When TiSb2 (I4/mmm, #139) is calculated with r²SCAN, the basal-plane ρ_e-ph at 300 K is 36.23 μΩ-cm, the phonon-limited electrical resistivity ρ_c at 300 K is 43.74 μΩ-cm, the EPC constant λ is 0.866 and the electron mean free path at 300 K is 3.461 nm. We ran r²SCAN+D3(BJ) on CaSbS2Br (C2/m, #12) (remark: without LO-TO splitting) and found that its ω_max(Γ) is 329 cm^-1. We ran rev-vdW-DF2 on MoPt2Se4Te2 (C2/m, #12) and found that its net spin moment is 0.25 Bohr magnetons per atom. When SrLaRu2Sn2 (P4mm, #99) is calculated with r²SCAN (remark: doubtful), the basal-plane ρ_e-ph at 300 K is 102.6 μΩ-cm, the phonon-limited electrical resistivity ρ_c at 300 K is 125.2 μΩ-cm, the EPC constant λ is 0.410 and the electron mean free path at 300 K is 2.563 nm.